Computed values

MoH2Cp2 adsorbed on Mo(110) precovered with 10.3 CO per nm², in-plane cell area 1.75 nm² | optB88-vdW//rev-vdW-DF2 (remark: the same calculation in rev-vdW-DF2 missed its lab check on clean surfaces; an adsorbate's ring lies on the surface, and has nearly left its metal; an adsorbed state may be short-lived; it may split as it lands) | adsorption energy relative to that on the clean surface (positive = destabilized): 2.63 eV
C2H4 adsorbed on the Ir(211) surface precovered with 4.4 × 10^14 CO/cm², in-plane cell area 1.82 nm² | RPBE//rev-vdW-DF2 (remark: the same calculation in rev-vdW-DF2 missed its lab check on clean surfaces; the clean surface's cell may differ in width) | adsorption energy relative to that on the clean surface (positive = destabilized): 0.43 eV
SiH3Cl adsorbed on Si-terminated IrSi(011) (axes b < a < c) with 7.6 Si per nm² adsorbed beforehand, in-plane cell area 1.57 nm² | RPBE//rev-vdW-DF2 (remark: the same calculation in rev-vdW-DF2 missed its lab check on clean surfaces; an adsorbed state may be short-lived) | adsorption energy relative to that on the clean surface (positive = destabilized): 0.02 eV
O3 on the Rh(211) surface at a hexafluoroacetylacetonate precoverage of 1.7 nm⁻², 1.78 nm² cell, hfac: hexafluoroacetylacetonate | RPBE//rev-vdW-DF2 (remark: the same calculation in rev-vdW-DF2 missed its lab check on clean surfaces; it may split as it lands; an adsorbed state may be short-lived; the layer has a lower arrangement that the search missed; the search may have missed a lower arrangement of the layer; the clean surface's cell may differ in width) | adsorption energy relative to that on the clean surface (positive = destabilized): 0.06 eV
Ni(iPr-amd)2 adsorbed on Al/Ni-terminated NiAl(110) precovered with 21.9 Ni per nm², 1.64 nm² cell, iPr-amd: N,N'-diisopropylacetamidinate | optB88-vdW//rev-vdW-DF2 (remark: the same calculation in rev-vdW-DF2 missed its lab check on clean surfaces; it binds differently on the clean surface) | adsorption energy relative to that on the clean surface (positive = destabilized): -2.44 eV
chd adsorbed on Ru(0001) precovered with 0.6 cymene per nm², 1.59 nm² cell, chd: 1,3-cyclohexadiene, cymene: p-cymene | optB88-vdW//rev-vdW-DF2 (remark: the same calculation in rev-vdW-DF2 missed its lab check on clean surfaces; the clean surface's cell may differ in width) | adsorption energy relative to that on the clean surface (positive = destabilized): 0.25 eV
SiH3SiH2 on Ni/Si-terminated NiSi(111) with 1.9 dmap nm⁻² preadsorbed, 1.54 nm² cell, dmap: 1-dimethylamino-2-propoxide | optB88-vdW//rev-vdW-DF2 (remark: the same calculation in rev-vdW-DF2 missed its lab check on clean surfaces; the layer has a lower arrangement that the search missed; the clean surface's cell may differ in width) | adsorption energy relative to that on the clean surface (positive = destabilized): 0.11 eV
TiCpCl3 adsorbed on Al-terminated Al3Ti(110) precovered with 5.0 C2H5 per nm², in-plane cell area 1.4 nm² | RPBE//rev-vdW-DF2 (remark: the same calculation in rev-vdW-DF2 missed its lab check on clean surfaces; it binds differently on the clean surface) | adsorption energy relative to that on the clean surface (positive = destabilized): 0.37 eV
atomic H adsorbed on Si-terminated CoSi2(111) precovered with 0.7 iPr-dad per nm², 1.49 nm² cell, iPr-dad: 1,4-diisopropyl-1,4-diazabutadiene | r²SCAN+rVV10//rev-vdW-DF2 (remark: the same calculation in rev-vdW-DF2 missed its lab check on clean surfaces; the clean surface's cell may differ in width) | adsorption energy relative to that on the clean surface (positive = destabilized): -0.01 eV
adsorbed SiH3Cl on Si-terminated Mo3Si(110) carrying 17.7 pre-adsorbed Mo per nm², in-plane cell area 1.35 nm² | r²SCAN+rVV10//rev-vdW-DF2 (remark: the same calculation in rev-vdW-DF2 missed its lab check on clean surfaces; an adsorbed state may be short-lived; it may split as it lands; it binds differently on the clean surface) | adsorption energy relative to that on the clean surface (positive = destabilized): 0.73 eV
SiH3SiHSiH3 adsorbed on Si-terminated tetragonal MoSi2(112) precovered with 3.6 (Cp) per nm², in-plane cell area 1.65 nm² | rev-vdW-DF2 (remark: this method missed its lab check on clean surfaces; the layer rearranges into a higher form than its reference, and a lower one may exist; the search may have missed a lower arrangement of the layer; the clean surface's cell may differ in width) | adsorption energy relative to that on the clean surface (positive = destabilized): 1.35 eV
SiH3SiH2SiH2 adsorbed on Co/Si-terminated CoSi(100) precovered with 1.9 (EtCp) per nm², 1.56 nm² cell | RPBE//rev-vdW-DF2 (remark: the same calculation in rev-vdW-DF2 missed its lab check on clean surfaces; an adsorbate has partly split; an adsorbed state may be short-lived; the clean surface was searched harder than the layer; the clean surface's cell may differ in width) | adsorption energy relative to that on the clean surface (positive = destabilized): 0.55 eV
H* on Al-terminated RuAl(100) with O preadsorbed at a coverage of 22.3 nm⁻², in-plane cell area 1.07 nm² | r²SCAN+rVV10//rev-vdW-DF2 (remark: the same calculation in rev-vdW-DF2 missed its lab check on clean surfaces; the surface itself rearranges; may include a further rebuilding of the surface; the clean surface was searched harder than the layer) | adsorption energy relative to that on the clean surface (positive = destabilized): -0.04 eV
Ti(N(CH3)2)2Cl2 adsorbed on Si-terminated C54-TiSi2(111) precovered with 5.1 I per nm², 1.36 nm² cell | r²SCAN+rVV10//rev-vdW-DF2 (remark: the same calculation in rev-vdW-DF2 missed its lab check on clean surfaces; it binds differently on the clean surface) | adsorption energy relative to that on the clean surface (positive = destabilized): 1.17 eV
Cu(P(CH3)3)(acac) adsorbed on Al-terminated θ-CuAl2(001) precovered with 8.2 O per nm², 1.83 nm² cell, acac: acetylacetonate | RPBE//rev-vdW-DF2 (remark: the same calculation in rev-vdW-DF2 missed its lab check on clean surfaces; the surface itself rearranges; the layer rearranges into a lower form than its reference; it may split as it lands; a bond is so stretched that an adsorbate may be little more than its pieces; the search may have missed a lower arrangement of the layer; it binds differently on the clean surface) | adsorption energy relative to that on the clean surface (positive = destabilized): 0.62 eV
Al(C2H5)3 adsorbed on Al-terminated Al3Ta(110) precovered with 8.6 CH3O per nm², 1.4 nm² cell | r²SCAN+rVV10//rev-vdW-DF2 (remark: the same calculation in rev-vdW-DF2 missed its lab check on clean surfaces; an adsorbed state may be short-lived; it may split as it lands; the layer has a lower arrangement that the search missed; it binds differently on the clean surface) | adsorption energy relative to that on the clean surface (positive = destabilized): 0.93 eV
SiHI2 adsorbed on the Si-terminated NbSi2(10-12) surface precovered with 13.7 Si atoms/nm², in-plane cell area 1.53 nm² | optB88-vdW//rev-vdW-DF2 (remark: the same calculation in rev-vdW-DF2 missed its lab check on clean surfaces; an adsorbed state may be short-lived; the layer has a lower arrangement that the search missed) | adsorption energy relative to that on the clean surface (positive = destabilized): 0.05 eV